DFT results

| Formula | Symmetry | Method | Result |
|---|---|---|---|
| SrGe2F11 | Ima2 | r2SCAN | zz component of the Sr electric-field-gradient tensor in its principal axis system -3.35 ×10²¹ V/m²; Sr-site field-gradient asymmetry parameter 0.85; Sr quadrupolar coupling magnitude 24.7 MHz; highest ν$_{NQR}$(Sr) 3.86 MHz |
| RbPbBiBr6 | P-31c | r2SCAN+rVV10 | hull distance 37 meV/atom; cohesive energy per atom 2.86 eV per atom; mass per unit volume 4.60 g/cm^3; energy of formation including the spin-orbit interaction -1.072 eV per atom |
| Al$_4$Pt$_2$Ni | R-3m, rhombohedral | r2SCAN | bulk modulus B$_0$ 167 GPa |
| AgIr$_3$Sc$_4$ | R-3m, rhombohedral | r2SCAN | N(E$_F$) 0.53 per eV per atom |
| CuAg$_2$PO$_4$ | P1, triclinic | r2SCAN | per-atom electron population of the occupied O(2p) states 5.1; oxygen 2p band centre (filled states only, valence band top at zero) -4.83 eV |
| Bi$_3$SbTe$_6$ | P2$_1$/m, monoclinic | r2SCAN+rVV10 | B/G 3.17; longitudinal wave speed c$_L$ 2.29 km/s; transverse elastic wave velocity v$_t$ 1.08 km/s; mean sound speed 1.22 km/s; θ$_{Debye}$ 110 K; theoretical minimum κ$_L$ 0.23 W m⁻¹ K⁻¹ |
| Zn$_3$Ta$_2$Ti$_4$C$_3$ | C2/c, monoclinic | r2SCAN | plasma frequency 3.06 eV; root-mean-square Fermi velocity 3.41 ×10⁵ m/s; λ × ρ$_0$ 18.8 ×10⁻¹⁶ Ω m²; min. plasma freq. 1.97 eV; largest intraband plasma frequency 3.49 eV; ρ$_{0λ}$ along the best axis 14.8 ×10⁻¹⁶ Ω m² |
| ReY$_2$Ba$_3$O$_9$ | P-3m1, trigonal | HSE06 | largest absolute integrated magnetization in any Re atomic sphere 0.44 Bohr magnetons |